DFT results

Experiment gives FeTe (P4/nmm) an ordered moment of 2 μB (for Fe, approximate, slightly off-stoichiometric). HSE03 predicts that FeTe (Cmme, #67) has a largest local spin magnetic moment μ$_{spin}$ of 3.052 Bohr magnetons. PBE+U predicts that NiK$_3$O$_3$ (C2/m, #12) has a largest local spin magnetic moment μ$_{spin}$ of 1.990 Bohr magnetons. PBE+U predicts that Ag5MnO4 (Pmn21) has a largest local spin magnetic moment μ$_{spin}$ of 3.810 Bohr magnetons. revPBE predicts that VTi$_2$HfO$_8$ (Cmm2, #35) has a largest local spin magnetic moment μ$_{spin}$ of 0.934 Bohr magnetons.